Simulation summary

optB88-vdW//rev-vdW-DF2 predicts that the surface reaction HCHO_ads → HCO_ads + H_ads on Mo(110) with 1.7 × 10¹⁴ cm⁻² of preadsorbed C₆H₆ (simulation cell of 1.75 nm² in the surface plane) (remark: the same calculation in rev-vdW-DF2 missed its lab check on clean surfaces' barriers; any barrier to entering the layer is left out) has an apparent activation barrier, referenced to the gas-phase reactant of -1.93 eV.
rev-vdW-DF2 predicts that chd(ads) → cyclo[CH₂CHCHCHCHCH](ads) + H(ads) on Cl-precovered Ru(0001) (5.9 Cl per nm²) (1.02 nm² cell, chd: 1,3-cyclohexadiene) (remark: this method missed its lab check on clean surfaces' barriers; any barrier to entering the layer is left out) has an apparent activation barrier, referenced to the gas-phase reactant of -0.99 eV.